r2SCAN+rVV10 run on In_2 on hydroxylated monoclinic HfO2(-111) (2.3 terminal, 2.3 bridging OH per nm²), most stable of the structures adsorbed flat finished: shortest In-In distance within the cluster = 3.42 Å, shortest distance to a surface O atom = 2.35 Å, net Bader charge on the cluster = 0.43 e, net Hirshfeld spin moment on the cluster = 0.0 μB, adhesion energy against the free cluster frozen in this shape (positive if bound) = 2.19 eV
r2SCAN+rVV10 run on In_2 cluster on TiN(111) with NH at 100% of the next-layer N sites, lowest-energy 3D or upright configuration (remark: the heaped form may be barely stable, or a saddle; an idealized termination) finished: shortest In-In distance within the cluster = 3.01 Å, shortest distance to a surface N atom = 2.26 Å, net Bader charge on the cluster = 0.76 e, net Hirshfeld spin moment on the cluster = 0.6 μB, adhesion energy against the free cluster frozen in this shape (positive if bound) = 1.45 eV